compound; space group; functional; remark; energy of mixing from CsLi3Ta4S12 and CsLi3Nb4S12 in the Im-3 structure [meV/atom]
CsLi3Ta2Nb2S12; C2/m; HSE06; doubtful: the cell and its end members may not have kept one structure; -0.146
rhombohedral CsLi₃Nb₃S₁₂Ta; R-3; HSE06; doubtful: the cell and its end members may not have kept one structure; -0.108